Calculated properties

r2SCAN predicts that a freestanding 0.97-nm-diameter nanowire oriented along the [110] direction of OsSi (Pm-3m, No. 221) (Os12Si12 per period, 24 atoms in total) has a share of the bulk's bonds lost in the ideal cut (bonds of up to 3.05 Å) of 27 % and a share of undercoordinated atoms in the ideal cut of 75 %.
r2SCAN gives a freestanding 0.45-nm-diameter nanowire oriented along the [110] direction of OsAl (Pm-3m, No. 221) (Al3Os2 per period, 5 atoms in total) a share of the bulk's bonds lost in the ideal cut (bonds of up to 3.12 Å) of 60 % and a share of undercoordinated atoms in the ideal cut of 100 %.
r2SCAN predicts that a freestanding 0.75-nm-diameter nanowire oriented along the [100] direction of Ru2Al3 (I4/mmm, No. 139) (Al6Ru4 per period, 10 atoms in total) has a share of the bulk's bonds lost in the ideal cut (bonds of up to 3.18 Å) of 34 % and a share of undercoordinated atoms in the ideal cut of 90 %.
r2SCAN gives a freestanding 1.14-nm-diameter nanowire oriented along the [110] direction of TiAl (P4/mmm, No. 123) (indexed to the four-atom unit cell, 18 atoms per translational repeat, i.e. Al9Ti9) a share of the bulk's bonds lost in the ideal cut (bonds of up to 3.37 Å) of 22 % and a share of undercoordinated atoms in the ideal cut of 67 %.
r2SCAN gives a freestanding 1.3-nm-diameter nanowire oriented along the [111] direction of RhSi (P213, No. 198) (Rh42Si42 per period, 84 atoms in total) a share of the bulk's bonds lost in the ideal cut (bonds of up to 2.98 Å) of 20 % and a share of undercoordinated atoms in the ideal cut of 61 %.
r2SCAN gives a freestanding 0.87-nm-diameter nanowire oriented along the [2-1-10] direction of Ti (P63/mmc, No. 194) (periodic cell containing 10 atoms) a share of the bulk's bonds lost in the ideal cut (bonds of up to 3.45 Å) of 30 % and a share of undercoordinated atoms in the ideal cut of 80 %.
r2SCAN gives a free-standing 1.25 nm diameter [0001] nanowire of Pt2Al3 (P-3m1) (40 atoms per repeat, as Al24Pt16) a share of the bulk's bonds lost in the ideal cut (bonds of up to 3.09 Å) of 20 % and a share of undercoordinated atoms in the ideal cut of 60 %.
r2SCAN predicts that a free-standing 0.56 nm diameter [100] nanowire of Mo3Al (Pm-3n) (8 atoms per repeat, as Al2Mo6) has a share of the bulk's bonds lost in the ideal cut (bonds of up to 3.32 Å) of 48 % and a share of undercoordinated atoms in the ideal cut of 100 %.